{"compound": "Fe9PtPd2", "space_group": "Cmmm", "method": "DFT (PBEsol)", "formation energy per atom [eV per atom]": 0.1}
{"compound": "Al₂TaNbO₈", "space_group": "I4̄, no. 82", "method": "MACE-MPA-0 (machine-learned potential)", "remark": "without LO-TO splitting", "maximum zone-center phonon frequency (no LO-TO splitting) [cm⁻¹]": 766}
{"compound": "OsRh₃B₈", "space_group": "Amm2, no. 38", "method": "DFT-LDA", "volume [A^3/atom]": 9}
{"compound": "face-centered cubic Sb", "method": "MACE-MPA-0 (machine-learned potential)", "single-crystal elastic constant C11 [GPa]": 56.57, "single-crystal elastic constant C12 [GPa]": 71.78, "single-crystal elastic constant C44 [GPa]": 17.67}